Computed values

- AlN (0001) face with adsorbed fluorine (F/top-layer Al atomic ratio = 0.75), surface Al atom (bonded to 3 N, and to C of the adsorbate; 1.7 Å below the adsorbate-free surface's top heavy atom) beside reacted AlMe2Cl (split into C2H6Al (on Al and F) and Cl (on Al)), adsorbate coverage of 1.00 per nm²: HSE06 ΔSCF on r²SCAN+rVV10 geometries (remark: its lab check passed, but had no case like this; the slab has an unscreened polarization field; the slab's own field lowers the top's lines by roughly 0.55 eV against the substrate's; other products may be lower) E_B(Al 2p3/2) − E_B(substrate Al 2p3/2) 0.05 eV